Q: What does PBE give for La<sub>2</sub>RuTiO<sub>6</sub> (Fm-3m) (at 5 GPa)?
A: The calculated VBM–CBM gap is 0.00 eV.